Computed values

1. Re3Pt [Pm-3m]: HSE (remark: doubtful: it includes the strain energy of another functional's geometry) formation energy per atom -0.10 eV atom⁻¹
2. Cu3FeSc4 [Pmmm]: MACE-MPA-0 (machine-learned potential) lowest zone-center optical phonon frequency (negative if imaginary) 43.12 cm-1